Ba5GaRh2O11 (Pnma) by r²SCAN → conduction-band effective mass along b 6.2 m_e, me* along c 8.5 m_e
TlPb₂InCl₈ (P2/m) by r2SCAN+rVV10 → me* at 4° from [101] 0.39 m_e, me* at 6° from [10−1] 1.2 m_e, conduction-band effective mass along b 11 m_e